Simulation summary

When the aqueous equilibrium [VO2(OH)2]⁻ + C6H6O2 ⇌ [VO2(C6H5O2)(OH)]⁻ + H2O (ligand, in any protonation state: catecholate) is calculated with ωB97M-V/C-PCM//B3LYP-D4 with no outer waters (remark: not checked against measurements, and ωB97M-V/SMD's mean absolute error on binding constants is 8.1 log units), the log K at 25 °C is 0.7.

When an ordered monolayer of the phosphonic acid C10H6F17O3P (R-PO(OH)2 → RPO3* + H2, R = 1H,1H,2H,2H-perfluorodecyl) on clean TiN(100) surface (surface density 3.2 molecules per nm², 2 in each cell) is calculated with rev-vdW-DF2, the number of gauche defects in the chains is 0 per cell, the avg. no. of bonds to substrate is 3 per molecule and the average O–Ti bond length (molecule–surface) is 2.02 Å.

We ran HSE06 on NH2 substituting for Se in freestanding monolayer 2H-MoSe2 (remark: a charge is only barely stable) and found that its upper end of the range of stable charges is 1 e and its stable charge state, min. is -1 e.

When the reaction GeCl2(g) + Cl* → GeCl3* (insertion in a surface bond) at a surface Si atom on Si(111) with chlorine termination (slab area 1.15 nm² per cell) is calculated with transition-state theory on rev-vdW-DF2//r²SCAN+rVV10 (remark: not checked against measurements), the base-10 log of the elementary-step rate constant, in s⁻¹, from the adsorbed initial state at 800 °C is 4.4.

When AgCuO2 (C2/m) (relaxed using the r2SCAN functional, b the shortest axis and a the longest) is calculated with r²SCAN + Boltzmann transport with a constant mean free path (remark: this method missed its lab check; its Fermi surface is small, so slight doping could change this greatly; it has a gap, or nearly one, in some functional, so may be no metal; the lattice has imaginary phonons at 295 K in one or more functionals; the bands' parts of the mean Hall coefficient nearly cancel, so unequal scattering could change even its sign; so anisotropic that a polycrystal's value can lie far from the mean), the effective carrier density derived from the magnitude of the averaged Hall coefficient at 295 K is 0.288 ×10²² cm⁻³ and the Hall mobility per nanometre of carrier mean free path (T = 295 K) is 1.27 cm²/Vs.

When an O atom (bonded to 3 Ga; 3.22 Å from the defect) at interstitial H (charge -1; as H on metal; nearest metals Ga at 1.6 Å, Ga at 2.4 Å, Ga at 2.6 Å, Ga at 2.9 Å and Ga at 2.9 Å) in glassy Ga2O3 is calculated with LAK on r²SCAN geometries (remark: such values missed their lab check; a learned potential made the glass; the structure isn't a minimum in HSE06; usually not the lowest form at this charge), the ¹⁷O QCC (C_Q) is 4.56 MHz.

When AlHCl* → AlH* + Cl* on the Al-terminated Al3Ta(110) surface is calculated with harmonic transition-state theory on RPBE//rev-vdW-DF2 (remark: no saddle was found on the path), the log10 k_fwd (s⁻¹) at 200 °C is 8.0, the log10 k_fwd (s⁻¹) at 300 °C is 9.0 and the log10 k_fwd (s⁻¹) at 400 °C is 9.7.

We ran PBEsol on r²SCAN+rVV10 geometries on a free-standing (110) film of 10 cation layers cut from zinc blende (F-43m) AlN (indexed with a = 4.4 Å, b = 4.4 Å, c = 4.4 Å, (2×2) slab, each surface with 3 adsorbed H2O per 54 Å²) (remark: not checked against measurements; sensitive to the arrangement of H) and found that its absolute difference in E_vac between the top and bottom surfaces is 0.00 eV.

When scission of C2H4* into CH2CH* and H* on the (011) face of PtSi terminated by Si (axes b < a < c) is calculated with harmonic transition-state theory on r²SCAN+rVV10//rev-vdW-DF2 (remark: the same calculation in rev-vdW-DF2 missed its lab check on barriers), the log10 k_fwd (s⁻¹) at 200 °C is -4.3, the log10 k_fwd (s⁻¹) at 300 °C is -1.3, the log10 k_fwd (s⁻¹) at 400 °C is 0.9, the base-10 logarithm of the per-site reverse rate constant in s⁻¹ at 300 °C and unit coverages is 0.2 and the common logarithm of the reaction probability per molecule striking the surface from the gas at 300 °C is -0.4.

When the gas-phase reaction Hf(iPr)(NMe2)3 → HfH(NMe2)3 + propene is calculated with PBE0-D3(BJ) (remark: not checked against measurements), the 298 K reaction enthalpy is 108.7 kJ/mol and the reaction entropy at 298 K and 1 bar is 166 J/(mol K).

When the reaction O-[C3H9Si]* + Ru(acac)2(CO)2 → O-Ru(acac)(CO)2* + [C3H9Si]acac (Ru(acac)2(CO)2 = bis(acetylacetonato)dicarbonylruthenium) at a full inhibitor layer of (dimethylamino)trimethylsilane (bound by SiMe3(NMe2) + H* → SiC3H9* + C2H7N; 2.8 per nm²), less one molecule per cell, on amorphous SiO2 with 4.1 OH/nm² (1.45 nm² surface unit cell, gas-phase pressure of 10 Pa) is calculated with transition-state theory on r²SCAN+rVV10 (remark: not checked against measurements; a higher saddle may lie on the way; crowded by its periodic images; one patch of a glass that a learned potential made; the slab has a lower form; with estimated vibrations), the log10 of the net rate per site in s⁻¹ at 150 °C, for this reaction in the absence of competing ones is -32.2, the log10 of the net rate per site in s⁻¹ at 250 °C, for this reaction in the absence of competing ones is -26.8 and the log10 of the net rate per site in s⁻¹ at 350 °C, for this reaction in the absence of competing ones is -23.1.

We ran r²SCAN on Mo_i in amorphous SiO2 (charge state q = +3, lowest-energy site per supercell, averaged over supercells) (remark: this method missed its lab check; a learned potential made the glass) and found that its shortest interatomic distance from Mo is 2.04 Å.

When the etch step *MoF + *F → MoF2(g) (the Mo is an adatom, and takes F from the terrace) on Mo(110) with 3.6×10¹⁴ cm⁻² F adsorbed on the terrace (1.12 nm^2 surface supercell) is calculated with r²SCAN+rVV10 (remark: not checked against measurements; a higher saddle may lie on the way; the open-shell product is less sure), the overall energy barrier, desorption included (largest energy rise from any state to any later state) is 5.09 eV.

We ran optB88-vdW//r²SCAN+rVV10 on the reaction Ru(dmbd)(CO)3 → Ru(dmbd)(CO)2* + CO (Ru(dmbd)(CO)3 = tricarbonyl(2,3-dimethylbutadiene)ruthenium) on β-Si3N4(0001) surface with OH and NH densities of 6.0 and 6.0 nm⁻², respectively (simulation cell cross-section 1.50 nm²) (remark: not checked against measurements; the slab has a lower form) and found that its final-state energy with products adsorbed, relative to reactants at infinite separation is 0.51 eV, its reaction energy from the separated reactants to the separated products is 0.70 eV and its byproduct desorption energy, E_des is 0.19 eV.

When the gas-phase reaction SbCl2Br → SbCl2 + Br is calculated with CCSD(T)//PBE0-D3(BJ), the bond dissociation enthalpy at 298 K is 268.5 kJ/mol.

When Nb at the In position (Nb(In)) in bixbyite In2O3 (charge +2, on the In site with 6 O at 2.13 to 2.23 Å, atom: O with 1 Nb at 1.96 Å and 3 In at 2.27 to 2.37 Å, 2.0 Å from the defect) is calculated with HSE06 ΔSCF on r²SCAN geometries (remark: such values missed their lab check), the O 1s core-electron binding energy shift (ΔCEBE) relative to the pristine lattice is 1.25 eV.

We ran HSE06 on r²SCAN geometries on a Ga atom (with a share of the trapped electrons; neighbours O at 1.94, 2.00 and 2.02 Å; nearest metal Zn at 2.40 Å; 3.71 Å from the defect) at interstitial H (charge -1; as a hydroxyl; nearest metals Ga at 2.4 Å, Ga at 2.6 Å, Ga at 2.6 Å, Ga at 2.8 Å and Zn at 2.8 Å) in a-GaZnO (Ga:Zn = 5:1) (remark: such values missed their lab check; a learned potential made the glass; it may ionize in a larger cell; metals trap two of the electrons, and in HSE06 such forms are almost never as stable as charge +1; includes a lasting rearrangement of the glass) and found that its ⁷¹Ga quadrupolar coupling constant C_Q is 38.8 MHz and its EFG tensor asymmetry is 0.25.

We ran rev-vdW-DF2 on cyclo[C(CH2CH3)(SiCl3)CHCHCHCH]* on Si-terminated NiSi2(111) (remark: this method missed its lab check) and found that its adsorption energy E_ads (negative = bound) is -0.94 eV and its ΔE_form (ref. CH4(g), SiH4(g), HCl(g), H2(g)) is 3.70 eV.

When CH3CCH(ads) → CH3C(ads) + CH(ads) on mixed-terminated (Al/Rh) RhAl(110) is calculated with harmonic transition-state theory on RPBE//rev-vdW-DF2, the log10 k_fwd (s⁻¹) at 200 °C is -7.9, the log10 k_fwd (s⁻¹) at 300 °C is -4.3, the log10 k_fwd (s⁻¹) at 400 °C is -1.7, the base-10 logarithm of the per-site reverse rate constant in s⁻¹ at 300 °C and unit coverages is 6.8 and the common logarithm of the reaction probability per molecule striking the surface from the gas at 300 °C is -9.5.

We ran transition-state theory on HSE06-D3(BJ)//r²SCAN+rVV10 on the ligand transfer F* + SiCl4 → Cl* + SiFCl3, which hands Cl to a top Zn atom (originally bonded to 4 F and 1 O; already with 1 Cl in place of as many F) on fluorinated (10-10)-oriented wurtzite ZnO, fluorine areal density 11.9×10¹⁴ cm⁻² (1.34 nm^2 surface supercell) (remark: r2SCAN+rVV10 missed its lab check on barriers; the surface is metastable, as it has a lower form) and found that its log10(rate/s⁻¹) per free site, from the gas at 1 Torr and 150 °C is -0.4, its log10(rate/s⁻¹) per free site, from the gas at 1 Torr and 250 °C is -0.2, its log10(rate/s⁻¹) per free site, from the gas at 1 Torr and 350 °C is 0.0, its log10 of the kinetic constant in s⁻¹ for the adsorbed molecule passing over the barrier at 150 °C is 4.5, its log10 of the kinetic constant in s⁻¹ for the adsorbed molecule passing over the barrier at 250 °C is 5.9 and its log10 of the kinetic constant in s⁻¹ for the adsorbed molecule passing over the barrier at 350 °C is 6.8.

When Si0.5Ge0.5(100)-(2×1) with one H on each dimer atom, after exchanging 6.5 H per nm² for I (1.23 nm^2 surface supercell) is calculated with r²SCAN+rVV10 (remark: one random arrangement of the alloy), the avg. Bader partial charge, added I on 1 Ge is -0.29 e and the mean I-Ge bond distance for added I coordinated to 1 Ge is 2.539 Å.

When a Ga atom (neighbours O at 1.90, 1.93, 1.94, 1.98 and 1.98 Å; H at 2.11 Å; nearest metal Ga at 2.98 Å; 2.11 Å from the defect) at interstitial H (charge 0; as H on metal; nearest metals Zn at 1.7 Å, Ga at 2.1 Å, Ga at 2.6 Å, In at 2.9 Å and In at 3.3 Å) in amorphous InGaZnO4 (cooled at 3 K/ps) is calculated with HSE06 on r²SCAN geometries (remark: a learned potential made the glass; the structure isn't a minimum in HSE06; this form is never the stable one in HSE06), the local s spin magnetization inside the PAW sphere is -0.004 electrons, the p component of the local spin magnetization in the PAW sphere is 0.000 electrons and the atomic d spin population ρd within the PAW radius is 0.009 electrons.

We ran r²SCAN ΔSCF on r²SCAN+rVV10 geometries on a surface Si atom (bonded to 3 Co and 3 Si, and to N of the adsorbate; level with the adsorbate-free surface's top heavy atom) beside intact adsorbed tBuNH2 on CoSi2(111) (bare, Si-Co-Si termination) (surface coverage 0.91 nm⁻²) (remark: its lab check passed, but had no case like this) and found that its Fermi-referenced Si 2p3/2 XPS binding energy calibrated to a single measured peak is 99.50 eV, its Si 2p3/2 binding energy shift relative to the substrate peak is 0.11 eV, its initial-state contribution to the Si 2p3/2 core-level shift relative to the substrate peak is 0.17 eV and its final-state term of ΔEB(Si 2p3/2) relative to the substrate peak is -0.06 eV.

When atomic zinc adsorbed on rhodium (111) is calculated with detailed balance with unit sticking on optB88-vdW//rev-vdW-DF2 (remark: the same calculation in rev-vdW-DF2 missed its lab check on binding energies), the desorption rate constant at 200 °C, log10(k/s⁻¹) is -3.3, the desorption rate constant at 300 °C, log10(k/s⁻¹) is -0.3 and the desorption rate constant at 400 °C, log10(k/s⁻¹) is 1.8.